Simulation summary

We ran r2SCAN ΔSCF on r2SCAN+rVV10 geometries on a C atom (in C6H17HfN2Se; bonded to 3 H and C; one of 2 alike) of the adsorbed product of the step O-Hf(NEtMe)3* + H2Se → O-Hf(NEtMe)2(SeH)* + HNEtMe (earlier: Hf(NEtMe)4 binds at O-H and loses NEtMe as HNEtMe) on α-cristobalite SiO2 (101) with silanol number α_OH = 4.9 nm⁻² (single silanols) (0.61 nm⁻² coverage) (remark: not checked against measurements; the product may have lower forms) and found that its BE(C 1s) − BE(C 1s of C bonded to 3 H and one C in Hf(NEtMe)4 gas) is -0.42 eV, its initial-state part of the C 1s shift (relative to C bonded to 3 H and C in gaseous Hf(NEtMe)4) is 0.20 eV and its final-state (screening) part of the C 1s shift (relative to C bonded to 3 H and C in gaseous Hf(NEtMe)4) is -0.62 eV.